Computed values

formula	space group	case	functional	remark	result
ordered AlP0.5Sb0.5	C2/m	-	HSE12s	-	density of states within about 0.2 eV of the Fermi level 0.304 states/eV per atom; mean Fermi velocity 9.876 10⁵ m/s
MoTaCN	Pmn2_1	-	optB88-vdW	-	density of states within about 0.2 eV of the Fermi level 0.394 states/eV per atom
Ni2Ta2Y	I4/mmm	-	optB86b-vdW	-	density of states within about 0.2 eV of the Fermi level 1.384 states/eV per atom
NiNb	P4/mmm	-	PBEsol	-	density of states within about 0.2 eV of the Fermi level 0.896 states/eV per atom; mean Fermi velocity 4.523 10⁵ m/s
Ir7Fe	Fm-3m	under 15 GPa pressure	PBEsol	not the ground state	density of states within about 0.2 eV of the Fermi level 1.071 states/eV per atom; spin polarisation near the Fermi level 7.05 %; largest spin moment on one atom 1.135 μB
SrLiZn	P4/nmm	-	r²SCAN	-	density of states within about 0.2 eV of the Fermi level 0.773 states/eV per atom
SrAg2In	F-43m	-	rSCAN	-	density of states within about 0.2 eV of the Fermi level 0.590 states/eV per atom
CuRuTa2	Cmmm	-	r2SCAN+D3(BJ)	-	density of states within about 0.2 eV of the Fermi level 0.633 states/eV per atom; mean Fermi velocity 5.103 10⁵ m/s
PbCu2MgTe4	I-42m	-	r²SCAN	-	density of states within about 0.2 eV of the Fermi level 0.197 states/eV per atom
PtSnTiSe6	P3m1	biaxially strained by +1.2% in the (0001) plane	HSE06+D3(BJ)	-	density of states within about 0.2 eV of the Fermi level 0.096 states/eV per atom; energy relative to the unstrained cell 3.153 meV/atom; mean in-plane stress, positive in tension 1.878 GPa
CaCuO2	P4/mmm	-	rMS-RPBEl	-	density of states within about 0.2 eV of the Fermi level 0.175 states/eV per atom; mean Fermi velocity 6.819 10⁵ m/s
AuIn3As4	I-42m	-	HSE06	-	density of states within about 0.2 eV of the Fermi level 0.425 states/eV per atom; elastic constant C11 43.61 GPa; elastic constant C12 77.05 GPa; elastic constant C13 52.83 GPa; elastic constant C33 83.57 GPa; elastic constant C44 19.03 GPa
In5CoLa	P4/mmm	-	r²SCAN	-	density of states within about 0.2 eV of the Fermi level 0.379 states/eV per atom
PdAlO2	R-3m	-	HSE06	-	density of states within about 0.2 eV of the Fermi level 0.075 states/eV per atom
Sn2Cu2Zr	I4/mmm	-	LDA	-	density of states within about 0.2 eV of the Fermi level 0.392 states/eV per atom
La2NiCuC	P4/mmm	on the lattice of La2NiZnC	PBEsol	-	density of states within about 0.2 eV of the Fermi level 0.837 states/eV per atom; largest spin moment on one atom 0.000 μB; Drude plasma energy (mean over directions) 4.212 eV; Drude plasma energy (in the basal plane) 3.472 eV; Drude plasma energy (along c) 5.396 eV; resistivity times mean free path, ρλ (mean over directions) 11.53 10⁻¹⁶ Ω m²